At the r²SCAN level, a neutral F interstitial in HInO2 in Pmn21 (32-atom cell) shows a largest displacement of a host atom of 0.496 angstrom.

At the PBE level, YInN2 in P4/nmm shows a volume per atom of 14.0 A^3/atom.

According to r²SCAN, a neutral O vacancy (4-fold site) in Al3InO6 in R3 (40-atom cell) has a mean radial displacement of the defect's first coordination shell (positive outward) of -0.053 angstrom and a largest displacement of a host atom of 0.515 angstrom.

At the rev-vdW-DF2 level, IrGe in Pnma shows an electronic DOS in a window of about ±0.2 eV centered on the Fermi energy of 0.582 states/eV per atom.

At the LDA level, the (100) surface of Ca3GaAl2Sb in Imm2 (8.6 Å film) shows a vacuum work function of 3.68 eV.

According to PBE, a film with its surfaces parallel to the (111) planes of Sc (about 8 Å thick, with titanium in place of the outermost scandium) has an electronic DOS in a window of about ±0.2 eV centered on the Fermi energy of 2.005 states/eV per atom, a near-EF spin polarization of 15.11 % and a maximum spin magnetic moment on a single atom of 1.356 Bohr magnetons.

Experimentally, MoTe2 (P63/mmc) has a = 3.51, c = 14 Å (C7) and a density of 7.7 g/cm³. According to rev-vdW-DF2, α-MoTe2 has an a-axis lattice constant of 3.538 angstrom, a cell length c of 14.12 angstrom, a crystallographic density Dx of 7.617 g/cc, a ⟨dNN⟩ of 2.729 angstrom and an average layer-to-layer distance of 7.062 angstrom.

According to PBE+rVV10L, Ag2As2S3TeSe2 in Cm (remark: doubtful: it includes the strain energy of another functional's geometry) has a ΔHf of 0.02 eV per atom.

At the SevenNet-0 (machine-learned potential) level, the (11-20) surface of CdZnO2 in R3m (5.0 Å film) shows a surface energy per unit area of 0.65 J/m2.

According to PBE+D2, a sheet of MoSeTe in P-3m1 (4 layers) has an electron affinity of 3.69 eV.

At the PBE level, a neutral F interstitial in GeSiO4 in C2221 (24-atom cell) shows a largest displacement of a host atom of 0.481 angstrom.

According to MACE-MPA-0 (machine-learned potential), InGaAl2O6 in Cm has a transverse acoustic velocity vT in polycrystalline form of 3.760 km/s and a θD from the mean sound velocity of 557.6 K.